DFT results

Pd at the Σ5 (001) twist grain boundary in fcc Cu (substituting for Cu 1.1 Å from the boundary plane, one solute atom per 0.64 nm²) was studied in DFT (r2SCAN) (remark: this method missed its lab check), where its E_seg vs. substitutional solute in bulk Cu (E_seg < 0: segregation favored) equals -0.09 eV.